First-principles data

## gaseous Zr(OMe)3(OSiMe3), name: trimethoxo(trimethylsiloxo)zirconium
ωB97M-V//ωB97X-D3(BJ) results
remark: the ion is at best metastable
Zr 4d share of the extra electron's orbital in the relaxed anion: 56 %
Zr 5s share of the extra electron's orbital in the relaxed anion: 29 %
O 2p share of the extra electron's orbital in the relaxed anion: 5 %
share of the extra electron's orbital in the relaxed anion that lies outside the free atoms' occupied shells: 6 %
root-mean-square radius of the extra electron's orbital in the relaxed anion: 2.0 Å